formula; space group; theory; largest atomic magnetic moment [Bohr magnetons]; magnetisation μ0M [T]; unsigned degree of spin polarisation at EF [%]; FM stabilisation energy against the most favourable competing order [meV per magnetic atom]
Ti3Bi intermetallic; Cmcm; DFT-r2SCAN; 0.78; 0.00; 0.00; -31